DFT results

At the r²SCAN+rVV10 level, CaCl2-type CaBr$_{2}$ shows a 11 component of the elastic stiffness tensor in Voigt notation of 34.4 GPa, a 12 component of the elastic stiffness tensor in Voigt notation of 24.2 GPa, a 13 component of the elastic stiffness tensor in Voigt notation of 15.3 GPa, a 22 component of the elastic stiffness tensor in Voigt notation of 38.5 GPa, a 23 component of the elastic stiffness tensor in Voigt notation of 18.7 GPa and a 33 component of the elastic stiffness tensor in Voigt notation of 42.6 GPa.

According to r²SCAN+rVV10, C$_{12}$H$_{32}$N$_{2}$O$_{20}$P$_{4}$Sn$_{6}$ (#2) has a 45 component of the elastic stiffness tensor in Voigt notation of 4.2 GPa, a 46 component of the elastic stiffness tensor in Voigt notation of 6.3 GPa and a 56 component of the elastic stiffness tensor in Voigt notation of 0.2 GPa.

At the r²SCAN+rVV10 level, La$_{3}$GeSb (#63) shows a 44 component of the elastic stiffness tensor in Voigt notation of 25.5 GPa, a 55 component of the elastic stiffness tensor in Voigt notation of 32.9 GPa and a 66 component of the elastic stiffness tensor in Voigt notation of 38.6 GPa.

At the r²SCAN level, Sr2W2N5 (C2/m) shows a 44 component of the elastic stiffness tensor in Voigt notation of 73.3 GPa, a 55 component of the elastic stiffness tensor in Voigt notation of 63.7 GPa, a 66 component of the elastic stiffness tensor in Voigt notation of 64.8 GPa, a 15 component of the elastic stiffness tensor in Voigt notation of -11.7 GPa, a 25 component of the elastic stiffness tensor in Voigt notation of 24.5 GPa and a 35 component of the elastic stiffness tensor in Voigt notation of -6.9 GPa.

At the r²SCAN+rVV10 level, MgGa$_{2}$Te$_{2}$Se$_{2}$ (#1) shows a 45 component of the elastic stiffness tensor in Voigt notation of -0.3 GPa, a 46 component of the elastic stiffness tensor in Voigt notation of 1.3 GPa and a 56 component of the elastic stiffness tensor in Voigt notation of -0.6 GPa.

According to r²SCAN+rVV10, K6OSe2 (P-3m1) has a 11 component of the elastic stiffness tensor in Voigt notation of 39.8 GPa, a 12 component of the elastic stiffness tensor in Voigt notation of 9.4 GPa, a 13 component of the elastic stiffness tensor in Voigt notation of 16.3 GPa, a 33 component of the elastic stiffness tensor in Voigt notation of 39.1 GPa, a 44 component of the elastic stiffness tensor in Voigt notation of 14.9 GPa and a 14 component of the elastic stiffness tensor in Voigt notation of 0.5 GPa.

According to r²SCAN, Mg$_{3}$Cu$_{13}$ (#99) has a 11 component of the elastic stiffness tensor in Voigt notation of 154 GPa, a 12 component of the elastic stiffness tensor in Voigt notation of 105 GPa, a 13 component of the elastic stiffness tensor in Voigt notation of 105 GPa, a 33 component of the elastic stiffness tensor in Voigt notation of 159 GPa, a 44 component of the elastic stiffness tensor in Voigt notation of 84.2 GPa and a 66 component of the elastic stiffness tensor in Voigt notation of 78.9 GPa.

According to r²SCAN, SrZn$_{2}$As$_{2}$ (#164) has a 11 component of the elastic stiffness tensor in Voigt notation of 127 GPa, a 12 component of the elastic stiffness tensor in Voigt notation of 31.1 GPa, a 13 component of the elastic stiffness tensor in Voigt notation of 31.3 GPa, a 33 component of the elastic stiffness tensor in Voigt notation of 114 GPa, a 44 component of the elastic stiffness tensor in Voigt notation of 29.7 GPa and a 14 component of the elastic stiffness tensor in Voigt notation of 7.2 GPa.

According to r²SCAN, CaRh$_{2}$Sn (#225) has a 11 component of the elastic stiffness tensor in Voigt notation of 198 GPa, a 12 component of the elastic stiffness tensor in Voigt notation of 97.2 GPa and a 44 component of the elastic stiffness tensor in Voigt notation of 64.6 GPa.

At the r²SCAN+U level, LiFeSi$_{2}$O$_{6}$ clinopyroxene (#14) shows a 44 component of the elastic stiffness tensor in Voigt notation of 73.8 GPa, a 55 component of the elastic stiffness tensor in Voigt notation of 68.3 GPa, a 66 component of the elastic stiffness tensor in Voigt notation of 76.5 GPa, a 15 component of the elastic stiffness tensor in Voigt notation of -6.1 GPa, a 25 component of the elastic stiffness tensor in Voigt notation of -1.7 GPa and a 35 component of the elastic stiffness tensor in Voigt notation of -22.2 GPa.

According to r²SCAN, SrLa$_{2}$YS$_{4}$ (#10) has a 44 component of the elastic stiffness tensor in Voigt notation of 65.6 GPa, a 55 component of the elastic stiffness tensor in Voigt notation of 65.6 GPa, a 66 component of the elastic stiffness tensor in Voigt notation of 47.3 GPa, a 15 component of the elastic stiffness tensor in Voigt notation of -25.3 GPa, a 25 component of the elastic stiffness tensor in Voigt notation of 26.1 GPa and a 35 component of the elastic stiffness tensor in Voigt notation of -1.1 GPa.

At the r²SCAN+U level, α-SrCr$_{2}$O$_{4}$ shows a 44 component of the elastic stiffness tensor in Voigt notation of 48.7 GPa, a 55 component of the elastic stiffness tensor in Voigt notation of 91.6 GPa and a 66 component of the elastic stiffness tensor in Voigt notation of 26.2 GPa.

According to r²SCAN+rVV10, BaAgInP2 (C2/m) (remark: elastically unstable) has a 44 component of the elastic stiffness tensor in Voigt notation of -3.7 GPa, a 55 component of the elastic stiffness tensor in Voigt notation of 19.4 GPa, a 66 component of the elastic stiffness tensor in Voigt notation of 17.4 GPa, a 15 component of the elastic stiffness tensor in Voigt notation of 2.7 GPa, a 25 component of the elastic stiffness tensor in Voigt notation of 2.9 GPa and a 35 component of the elastic stiffness tensor in Voigt notation of -6.5 GPa.

According to r²SCAN+rVV10, C$_{6}$H$_{4}$Cl$_{2}$N$_{2}$NiS (#51) has a 11 component of the elastic stiffness tensor in Voigt notation of 72.5 GPa, a 12 component of the elastic stiffness tensor in Voigt notation of 11.3 GPa, a 13 component of the elastic stiffness tensor in Voigt notation of 17.3 GPa, a 22 component of the elastic stiffness tensor in Voigt notation of 53.9 GPa, a 23 component of the elastic stiffness tensor in Voigt notation of 9.0 GPa and a 33 component of the elastic stiffness tensor in Voigt notation of 31.6 GPa.

According to r²SCAN, MgCo$_{2}$Sn$_{2}$ (#59) has a 11 component of the elastic stiffness tensor in Voigt notation of 170 GPa, a 12 component of the elastic stiffness tensor in Voigt notation of 35.4 GPa, a 13 component of the elastic stiffness tensor in Voigt notation of 61.3 GPa, a 22 component of the elastic stiffness tensor in Voigt notation of 161 GPa, a 23 component of the elastic stiffness tensor in Voigt notation of 30.5 GPa and a 33 component of the elastic stiffness tensor in Voigt notation of 149 GPa.

At the r²SCAN level, Cu$_{4}$Au$_{3}$Zn (#71) shows a 44 component of the elastic stiffness tensor in Voigt notation of 56.1 GPa, a 55 component of the elastic stiffness tensor in Voigt notation of 51.2 GPa and a 66 component of the elastic stiffness tensor in Voigt notation of 66.0 GPa.

At the r²SCAN level, TiBe$_{3}$ (#166) shows a 11 component of the elastic stiffness tensor in Voigt notation of 276 GPa, a 12 component of the elastic stiffness tensor in Voigt notation of 66.0 GPa, a 13 component of the elastic stiffness tensor in Voigt notation of 47.7 GPa, a 33 component of the elastic stiffness tensor in Voigt notation of 288 GPa, a 44 component of the elastic stiffness tensor in Voigt notation of 133 GPa and a 14 component of the elastic stiffness tensor in Voigt notation of 4.3 GPa.

At the r²SCAN level, NaY(PO$_{4}$)F (#12) shows a 11 component of the elastic stiffness tensor in Voigt notation of 192 GPa, a 12 component of the elastic stiffness tensor in Voigt notation of 49.3 GPa, a 13 component of the elastic stiffness tensor in Voigt notation of 91.8 GPa, a 22 component of the elastic stiffness tensor in Voigt notation of 251 GPa, a 23 component of the elastic stiffness tensor in Voigt notation of 55.8 GPa and a 33 component of the elastic stiffness tensor in Voigt notation of 189 GPa.

At the r²SCAN level, Hf3RhCu2 (Cmmm) shows a 11 component of the elastic stiffness tensor in Voigt notation of 213 GPa, a 12 component of the elastic stiffness tensor in Voigt notation of 107 GPa, a 13 component of the elastic stiffness tensor in Voigt notation of 137 GPa, a 22 component of the elastic stiffness tensor in Voigt notation of 224 GPa, a 23 component of the elastic stiffness tensor in Voigt notation of 131 GPa and a 33 component of the elastic stiffness tensor in Voigt notation of 207 GPa.

According to r²SCAN+rVV10, C$_{6}$H$_{6}$LaNO$_{8}$S (#2) has a 11 component of the elastic stiffness tensor in Voigt notation of 79.9 GPa, a 12 component of the elastic stiffness tensor in Voigt notation of 17.0 GPa, a 13 component of the elastic stiffness tensor in Voigt notation of 18.4 GPa, a 22 component of the elastic stiffness tensor in Voigt notation of 83.3 GPa, a 23 component of the elastic stiffness tensor in Voigt notation of 21.0 GPa and a 33 component of the elastic stiffness tensor in Voigt notation of 104 GPa.

According to r²SCAN, Ca$_{2}$BiInO$_{6}$ (#14) has a 11 component of the elastic stiffness tensor in Voigt notation of 217 GPa, a 12 component of the elastic stiffness tensor in Voigt notation of 104 GPa, a 13 component of the elastic stiffness tensor in Voigt notation of 87.3 GPa, a 22 component of the elastic stiffness tensor in Voigt notation of 262 GPa, a 23 component of the elastic stiffness tensor in Voigt notation of 91.9 GPa and a 33 component of the elastic stiffness tensor in Voigt notation of 217 GPa.

According to r²SCAN+rVV10, C6H6N2O2 (P21/c) has a 11 component of the elastic stiffness tensor in Voigt notation of 33.3 GPa, a 12 component of the elastic stiffness tensor in Voigt notation of 26.3 GPa, a 13 component of the elastic stiffness tensor in Voigt notation of 8.6 GPa, a 22 component of the elastic stiffness tensor in Voigt notation of 32.5 GPa, a 23 component of the elastic stiffness tensor in Voigt notation of 7.9 GPa and a 33 component of the elastic stiffness tensor in Voigt notation of 71.8 GPa.

At the r²SCAN level, CaCd$_{2}$As$_{2}$ (#164) shows a 11 component of the elastic stiffness tensor in Voigt notation of 110 GPa, a 12 component of the elastic stiffness tensor in Voigt notation of 38.1 GPa, a 13 component of the elastic stiffness tensor in Voigt notation of 29.5 GPa, a 33 component of the elastic stiffness tensor in Voigt notation of 89.4 GPa, a 44 component of the elastic stiffness tensor in Voigt notation of 29.1 GPa and a 14 component of the elastic stiffness tensor in Voigt notation of 0.1 GPa.

At the r²SCAN level, NiPd (#12) shows a 46 component of the elastic stiffness tensor in Voigt notation of 22.4 GPa.

At the r²SCAN+rVV10 level, SrSn$_{3}$Sb$_{4}$ (#62) shows a 11 component of the elastic stiffness tensor in Voigt notation of 56.8 GPa, a 12 component of the elastic stiffness tensor in Voigt notation of 27.1 GPa, a 13 component of the elastic stiffness tensor in Voigt notation of 18.7 GPa, a 22 component of the elastic stiffness tensor in Voigt notation of 78.7 GPa, a 23 component of the elastic stiffness tensor in Voigt notation of 21.2 GPa and a 33 component of the elastic stiffness tensor in Voigt notation of 51.2 GPa.

According to r²SCAN, Ba$_{2}$AgZn$_{3}$Ge$_{4}$ (#115) has a 11 component of the elastic stiffness tensor in Voigt notation of 98.4 GPa, a 12 component of the elastic stiffness tensor in Voigt notation of 38.9 GPa, a 13 component of the elastic stiffness tensor in Voigt notation of 43.7 GPa, a 33 component of the elastic stiffness tensor in Voigt notation of 98.5 GPa, a 44 component of the elastic stiffness tensor in Voigt notation of 47.4 GPa and a 66 component of the elastic stiffness tensor in Voigt notation of 34.9 GPa.

At the r²SCAN level, LaSc$_{4}$Ag$_{5}$ (#123) shows a 11 component of the elastic stiffness tensor in Voigt notation of 104 GPa, a 12 component of the elastic stiffness tensor in Voigt notation of 65.0 GPa, a 13 component of the elastic stiffness tensor in Voigt notation of 67.4 GPa, a 33 component of the elastic stiffness tensor in Voigt notation of 117 GPa, a 44 component of the elastic stiffness tensor in Voigt notation of 37.9 GPa and a 66 component of the elastic stiffness tensor in Voigt notation of 46.4 GPa.

At the r²SCAN level, NbIr2Zn (I4/mmm) shows a 11 component of the elastic stiffness tensor in Voigt notation of 332 GPa, a 12 component of the elastic stiffness tensor in Voigt notation of 215 GPa, a 13 component of the elastic stiffness tensor in Voigt notation of 224 GPa, a 33 component of the elastic stiffness tensor in Voigt notation of 371 GPa, a 44 component of the elastic stiffness tensor in Voigt notation of 127 GPa and a 66 component of the elastic stiffness tensor in Voigt notation of 174 GPa.

According to r²SCAN, VPt$_{6}$Sn (#123) has a 11 component of the elastic stiffness tensor in Voigt notation of 322 GPa, a 12 component of the elastic stiffness tensor in Voigt notation of 194 GPa, a 13 component of the elastic stiffness tensor in Voigt notation of 191 GPa, a 33 component of the elastic stiffness tensor in Voigt notation of 310 GPa, a 44 component of the elastic stiffness tensor in Voigt notation of 83.3 GPa and a 66 component of the elastic stiffness tensor in Voigt notation of 99.6 GPa.

According to r²SCAN, Sr$_{2}$Pd$_{4}$CuGa$_{3}$ (#115) has a 11 component of the elastic stiffness tensor in Voigt notation of 114 GPa, a 12 component of the elastic stiffness tensor in Voigt notation of 61.5 GPa, a 13 component of the elastic stiffness tensor in Voigt notation of 85.7 GPa, a 33 component of the elastic stiffness tensor in Voigt notation of 115 GPa, a 44 component of the elastic stiffness tensor in Voigt notation of 28.7 GPa and a 66 component of the elastic stiffness tensor in Voigt notation of 9.6 GPa.

At the r²SCAN level, La$_{2}$Pt$_{2}$Au$_{3}$ (#12) shows a 44 component of the elastic stiffness tensor in Voigt notation of 40.0 GPa, a 55 component of the elastic stiffness tensor in Voigt notation of 29.1 GPa, a 66 component of the elastic stiffness tensor in Voigt notation of 29.9 GPa, a 15 component of the elastic stiffness tensor in Voigt notation of -2.2 GPa, a 25 component of the elastic stiffness tensor in Voigt notation of 14.5 GPa and a 35 component of the elastic stiffness tensor in Voigt notation of -4.8 GPa.

At the r²SCAN+U level, AgCrF$_{6}$ (#2) shows a 24 component of the elastic stiffness tensor in Voigt notation of -6.6 GPa, a 25 component of the elastic stiffness tensor in Voigt notation of 12.2 GPa, a 26 component of the elastic stiffness tensor in Voigt notation of -1.5 GPa, a 34 component of the elastic stiffness tensor in Voigt notation of 12.6 GPa, a 35 component of the elastic stiffness tensor in Voigt notation of -6.9 GPa and a 36 component of the elastic stiffness tensor in Voigt notation of -1.5 GPa.